DFT results

With r2SCAN, we obtain for Ti4NbCo5 in P4/mmm, tetragonal an average volume per atom of 13.6 Å³/atom.
With r²SCAN+rVV10, we obtain for Cu2CdGeTe2Se2 in C2, monoclinic a net magnetization of 0.00 μB per atom.